Compound  Symmetry  Theory  Average atomic basin volume of lanthanum from Bader analysis [Å³]  Average atomic basin volume of nickel from Bader analysis [Å³]  Average atomic basin volume of polonium from Bader analysis [Å³]  Average atomic basin volume of oxygen from Bader analysis [Å³]
NiLaPoO$_6$  C2, monoclinic  r2SCAN+U  19.4  7.5  11.8  14.4